Calculated properties

crystal & symmetry & method & E_f [eV/atom] \\
\hline
rhombohedral CsRbSrSe2O8 & R3m, no. 160 & HSE06 & -1.57 \\